Calculated properties

LAK on r2SCAN geometries run on In-Ga-Zn oxide (amorphous, 4:1:1 metal atomic ratio), O atom (bonded to 2 In and 2 Zn at 1.93 to 2.29 Å), defect-free, melt-quenched sample 1 (remark: such values missed their lab check; a learned potential made the glass) finished: ¹⁷O quadrupolar coupling constant C_Q = -2.02 MHz
rev-vdW-DF2 run on Co-doped Ru(0001) (one substitutional dopant, site 2.1 Å below the surface) (remark: this method missed its lab check on pure metals; its moment differs between functionals, so its structure may too) finished: substitutional incorporation energy of Co from its ferromagnetic elemental solid, with the displaced Ru placed in solid Ru = 0.41 eV
ωB97M-V//ωB97X-D3(BJ) run on gaseous PdOF, name: fluorooxopalladium finished: ground state multiplicity M = 4
r2SCAN+rVV10 run on α-quartz SiO2(0001) surface with 9.7 geminal OH groups per nm², etch step (*O)2SiF(OH) + HF(g) → (*O)2SiF2 + H2O(g) (HF replacing OH), periodic slab with a lateral area of 1.44 nm² finished: final-state length of the newly formed Si–F bond = 1.58 Å
RPBE on r2SCAN+rVV10 geometries run on single Zr atom on suspended single-layer 1T-SnS2 with one V_S in the top face (remark: not checked against measurements; may not be converged; a trap on the path costs more to leave; from below, a trap on the path costs more to leave; the highest hop lies on one face, not in the crossing) finished: energy barrier for penetration through the sheet from above, measured from the landing site = 0.50 eV, bottom-to-top penetration barrier (Eb) from the as-landed adsorbed state = 1.27 eV
HSE06 on r2SCAN geometries run on amorphous In-Ga-Zn oxide (In:Ga:Zn = 1:2:1), In atom (neighbours O at 2.12, 2.18, 2.20, 2.20, 2.21 and 2.30 Å; nearest metal Zn at 3.11 Å; 6.17 Å from the defect) at an O vacancy holding one H (charge 0; as H on metal; the missing O was bonded to 1 In and 2 Ga; nearest metals Ga at 1.9 Å, In at 2.1 Å, Ga at 2.6 Å, Zn at 2.7 Å and In at 3.3 Å) (remark: a learned potential made the glass; this form is never the stable one in HSE06) finished: l = 0 component of the spin population in the atom's PAW augmentation sphere = 0.002 electrons, p-projected spin density integrated over the atomic PAW sphere = 0.001 electrons, d-orbital spin population in the atom's PAW sphere = 0.001 electrons
ωB97M-V/SMD//B3LYP-D4 run on Si-N bond breaking by aqueous N(CH3)4⁺/OH⁻ etchant in the Si nitride model cluster Si(NHSiH3)3-NH2, extra explicit H2O: 3, etchant: 1 mol/L, preassociated, mechanism: associative (remark: this method missed its lab check) finished: electronic energy of the pre-reaction complex with respect to the separated reactants = -44.6 kJ/mol, electronic energy of the first transition state (Si-O bond formation) relative to the separated reactants = -25.5 kJ/mol, Eel(INT1, adduct) − Eel(separated reactants) = -64.1 kJ/mol, electronic energy change from the isolated reactants to transition state 2 (hydrogen transfer) = -35.9 kJ/mol, electronic energy of the second intermediate (adduct) relative to the isolated reactants = -76.9 kJ/mol, ΔE(TS3, Si–N cleavage) relative to isolated reactants = -73.1 kJ/mol
RPBE//rev-vdW-DF2 run on reaction Ru(chd)(CO)* → Ru(CO)* + chd* on Al-terminated RuAl(100), chd: 1,3-cyclohexadiene (remark: this method puts whole depositions too far uphill) finished: reaction energy for separately adsorbed reactants and products = 0.43 eV
r2SCAN with spin–orbit coupling + Boltzmann transport with a constant mean free path run on tetragonal PdO in P42/mmc, r2SCAN structure (remark: the same calculation in r2SCAN missed its lab check; it has a gap, or nearly one, in some functional, so may be no metal; the mean Hall coefficient's sign depends on the scattering that is assumed) finished: low-field ordinary Hall constant at 295 K for a field applied along the a direction (positive if hole-like) = -6.48 ×10⁻¹⁰ m³/C, ordinary Hall coefficient R0 in the low-field limit (T = 295 K, H ∥ c, negative for electrons) = 18.0 ×10⁻¹⁰ m³/C, 295 K ordinary Hall coeff. (low field, avg. over directions, − for electrons, + for holes) = 1.68 ×10⁻¹⁰ m³/C
DFT-r2SCAN run on In-Ga-Zn oxide (amorphous, 2:1:1 metal atomic ratio), Ga atom (bonded to 4 O at 1.83 to 1.89 Å), defect-free, melt-quenched sample 5 (remark: such values missed their lab check; a learned potential made the glass) finished: nuclear quadrupole coupling constant C_Q of ⁷¹Ga = -16.7 MHz, asymmetry parameter of the nuclear quadrupole interaction = 0.60
DFT-HSE06 run on β-silicon nitride, Re-on-Si substitution (Re_Si) (remark: a further charge may be stable) finished: highest thermodynamically stable charge state = 2 e
DFT-r2SCAN run on amorphous indium gallium oxide with an atomic In:Ga ratio of 3:1, O atom (bonded to 1 In and 2 Ga at 1.86 to 2.14 Å), defect-free, melt-quenched sample 3 (remark: such values missed their lab check; a learned potential made the glass) finished: ¹⁷O quadrupolar coupling constant C_Q = 4.89 MHz, asymmetry parameter of the nuclear quadrupole interaction = 0.32